Computed values

A neutral ruthenium monovacancy in RuNiSi₂ in P2₁, No. 4 (32-atom supercell, referenced to the pure elements) was studied in r2SCAN meta-GGA, where its ΔE_f equals 2.24 eV.